Compound  Space group  System  Method  Theoretical maximum bandgap in the neighbourhood of the Fermi energy [eV]  Theoretical HOMO-LUMO gap [eV]
KCaAs  P4/nmm  neutral As vacancy, 24-atom cell  PBEsol  0.488  0.125